Simulation summary

a mean-field microkinetic model on r2SCAN+rVV10//rev-vdW-DF2 (worse than guessing on published processes) gives thermal ALD of Ru on Ru(0001) from Ru(hfac)2(CO)2, then N2H4 (doses: 10 Pa for 2 s then 100 Pa for 10 s, with 5 s purges, hfac: hexafluoroacetylacetonate) (remark: this model missed its lab check; the model has no sink for the precursor's carbon, so any that stays limits growth) an ALD window lower temperature limit, 50–400 °C scan of 325 °C.